[r²SCAN+rVV10 with PBEsol's Born charges and ε∞] perovskite-type SrTiO3 in which hafnium replaces 1 of the titanium atoms in 4 formula units, (001) epilayer with -3% strain along both in-plane directions, space group P4, referred to pseudocubic axes a ≤ b, monodomain, constant strain, 0 K (remark: this method missed its lab check; for one orientation of the dopants; the cell is polar, so this may be a frozen ferroelectric's response; omits the quantum motion that keeps real SrTiO3 non-polar): orientationally averaged static dielectric constant = 54.1, through-thickness static relative permittivity = 39.4, a-axis static dielectric constant = 61.4, b-axis static k value = 61.4, εc(0) = 39.4
[r²SCAN+rVV10 with PBEsol's Born charges and ε∞] defective BaTiO3 in the perovskite structure with 1 O vacancy and 2 Ti-site Ga per 8 f.u., lowest arrangement found, stress-free, space group P4mm, pseudocubic axes a ≤ b ≤ c, single domain at 0 K and fixed strain (remark: this method missed its lab check; a very soft mode makes the permittivity uncertain along one axis; functionals disagree over twofold along one direction; the cell is polar, so this may be a frozen ferroelectric's response): orientationally averaged static dielectric constant = 435, a-axis static dielectric constant = 640, b-axis static k value = 640, εc(0) = 22.3
[LDA] ZrO2:Ca,Ta (3.12 and 6.25 cat%, respectively) in the monoclinic P21/c phase, relaxed lattice parameters and positions (zero stress), one Zr29Ta2CaO64 SQS, no configurational averaging: mean static dielectric constant at fixed strain = 19.8, smallest principal component of the clamped static dielectric tensor = 16.0, intermediate principal static dielectric constant (strain-clamped) = 20.8, largest principal static dielectric constant at fixed strain = 22.7
[r²SCAN+rVV10] polar orthorhombic (Pca21) HfO2 with B on 6.25% of the cation sites and compensating vacancies on 1.56% of the O sites, relaxed lattice parameters and positions (zero stress), one Hf30B2O63 SQS, no configurational averaging: mean static dielectric constant at fixed strain = 20.9, clamped static relative permittivity along a (long axis) = 18.3, static relative permittivity εr along the b axis at constant strain = 21.8, low-frequency dielectric constant along [001], the polar axis, at constant strain = 22.6
[HSE06] polar orthorhombic (Pca21) Hf0.5Zr0.5O2 with Mn on 9.38% of the cation sites and compensating vacancies on 4.69% of the O sites, relaxed lattice parameters and positions (zero stress), one Zr15Hf14Mn3O61 SQS, no configurational averaging: mean static dielectric constant at fixed strain = 24.5, clamped static relative permittivity along a (long axis) = 20.5, static relative permittivity εr along the b axis at constant strain = 24.6, low-frequency dielectric constant along [001], the polar axis, at constant strain = 28.5
[PBEsol] perovskite SrTiO3 with 2 Y for Ti and 1 O vacancy in 8 formula units, lowest arrangement found, stress-free, space group P1, pseudocubic axes a ≤ b ≤ c, single domain at 0 K and fixed strain (remark: the same calculation in r2SCAN+rVV10 missed its lab check; the cell is polar, so this may be a frozen ferroelectric's response; omits the quantum motion that keeps real SrTiO3 non-polar): orientationally averaged static dielectric constant = 31.0, a-axis static dielectric constant = 34.8, b-axis static k value = 30.8, εc(0) = 27.4
[LDA] Hf0.5Zr0.5O2 with the monoclinic P21/c crystal structure, coherent with the (011) plane of the polar phase at -2% biaxial strain, in its own most stable orientation, one SQS supercell (Hf16Zr16O64) (remark: not checked against measurements): mean static dielectric constant at fixed strain = 20.1, static permittivity normal to the film (at fixed strain, with its long axis at about 45° to the film's normal, its twofold axis in the film's plane and the normal within its acute angle) = 18.2, average high-frequency dielectric constant ε∞ = 5.12, smallest principal component of the clamped static dielectric tensor = 15.9, intermediate principal static dielectric constant (strain-clamped) = 20.4, largest principal static dielectric constant at fixed strain = 24.1
[PBEsol] polar orthorhombic (Pca21) HfO2 with Pb on 9.38% of the cation sites and compensating vacancies on 4.69% of the O sites, relaxed lattice parameters and positions (zero stress), one Hf29Pb3O61 SQS, no configurational averaging: mean static dielectric constant at fixed strain = 24.7, clamped static relative permittivity along a (long axis) = 22.2, static relative permittivity εr along the b axis at constant strain = 24.4, low-frequency dielectric constant along [001], the polar axis, at constant strain = 27.4
[r²SCAN+rVV10] Mg-doped monoclinic ZrO2 (P21/c) with Mg on 9.38% of cation sites and charge-compensating vacancies on 4.69% of O sites, relaxed lattice parameters and positions (zero stress), one Zr29Mg3O61 SQS, no configurational averaging: mean static dielectric constant at fixed strain = 18.5, smallest principal component of the clamped static dielectric tensor = 16.3, intermediate principal static dielectric constant (strain-clamped) = 18.7, largest principal static dielectric constant at fixed strain = 20.4
[PBEsol] charge-compensated Al-doped tetragonal HfO2 (P42/nmc) with Al on 6.25% of cation sites and vacancies on 1.56% of O sites, coherent with the (001) plane of the polar phase at -1% biaxial strain, in its own most stable orientation, one SQS supercell (Hf30Al2O63) (remark: the same calculation in r2SCAN+rVV10 missed its lab check; the tetragonal cell is distorted, and is tetragonal only on average): mean static dielectric constant at fixed strain = 29.0, ε⊥ at constant strain (4-fold axis in-plane) = 33.7, smallest principal component of the clamped static dielectric tensor = 21.0, intermediate principal static dielectric constant (strain-clamped) = 30.9, largest principal static dielectric constant at fixed strain = 35.1
[PBEsol] polar orthorhombic HfO2 (space group 29) with a cation-site Ce fraction of 6.25%, relaxed lattice parameters and positions (zero stress), one Hf30Ce2O64 SQS, no configurational averaging: mean static dielectric constant at fixed strain = 23.6, clamped static relative permittivity along a (long axis) = 21.0, static relative permittivity εr along the b axis at constant strain = 25.8, low-frequency dielectric constant along [001], the polar axis, at constant strain = 23.9
[HSE06] polar orthorhombic (Pca21) Hf0.5Zr0.5O2 with Sb on 12.5% of the cation sites and compensating vacancies on 3.12% of the O sites, relaxed lattice parameters and positions (zero stress), one Hf14Zr14Sb4O62 SQS, no configurational averaging: mean static dielectric constant at fixed strain = 32.4, clamped static relative permittivity along a (long axis) = 24.9, static relative permittivity εr along the b axis at constant strain = 30.0, low-frequency dielectric constant along [001], the polar axis, at constant strain = 42.3